{"formula": "La2RhSi3", "sg": "P6/mmm", "xc": "r2SCAN", "E_f [eV/atom]": -1.0}
{"formula": "LiLa2MnO6", "sg": "P-1", "xc": "r2SCAN", "crystal density [g/cc]": 6.39, "cohesive energy per atom [eV/atom]": 5.82}
{"formula": "BaMgAu", "sg": "Pnma", "xc": "PBE", "crystal density [g/cc]": 6.63, "energy relative to competing phases [meV/atom]": -30, "cohesive energy per atom [eV/atom]": 2.71, "total DOS at the Fermi energy [per eV per atom]": 0.79}
{"formula": "PrMg5Sb4", "sg": "P-3m1", "xc": "r²SCAN+rVV10", "V/N [Å^3/atom]": 27}
{"formula": "BaCoS2", "sg": "Cmcm", "xc": "r²SCAN+rVV10", "total magnetic moment per atom [μB/atom]": 0.0}
{"formula": "vacancy-ordered double perovskite Rb2MnCl6", "sg": "Fm-3m", "xc": "PBE", "crystal density [g/cc]": 2.80, "energy relative to competing phases [meV/atom]": -112, "cohesive energy per atom [eV/atom]": 3.04}
{"formula": "K2Cu3O4", "sg": "C2/m", "xc": "r2SCAN", "crystal density [g/cc]": 3.83, "energy relative to competing phases [meV/atom]": 45, "cohesive energy per atom [eV/atom]": 3.76, "total DOS at the Fermi energy [per eV per atom]": 0.27}
{"formula": "LiReO4", "sg": "P3121", "xc": "r2SCAN", "crystal density [g/cc]": 4.20, "energy relative to competing phases [meV/atom]": 14, "cohesive energy per atom [eV/atom]": 5.40, "observed": "LiReO4 (P-1): density 4.81 g/cm³"}
{"formula": "LuCu3Se3", "sg": "R-3", "xc": "r2SCAN", "E_f [eV/atom]": -0.8}
{"formula": "Li8Be3Ge4O15", "sg": "Cmc21", "xc": "r²SCANh", "E_f [eV/atom]": -2.3}
{"formula": "Rb4Fe4O7Cl2", "sg": "P-3", "xc": "PBE", "V/N [Å^3/atom]": 22}
{"formula": "Nb5C4S", "sg": "R-3m", "xc": "PBE", "theoretical energy band gap [eV]": 0.0}
{"formula": "BiVO4", "sg": "P3221", "xc": "PBE", "total magnetic moment per atom [μB/atom]": 0.0}
{"formula": "Li2EuSiO4", "sg": "P3121", "xc": "r²SCAN+U, with Eu²⁺ and U = 5 eV", "r2SCAN+U band gap including 4f electrons [eV]": 2.47}
{"formula": "Ni2SiSe", "sg": "P-6m2", "xc": "PBE", "crystal density [g/cc]": 6.60, "energy relative to competing phases [meV/atom]": 173, "cohesive energy per atom [eV/atom]": 4.47, "total DOS at the Fermi energy [per eV per atom]": 0.35}
{"formula": "MnFeO3", "sg": "Cc", "xc": "r²SCAN+U", "magnetic energy difference ΔE = E_other − EFM (lowest-energy other order) [meV per magnetic atom]": -133}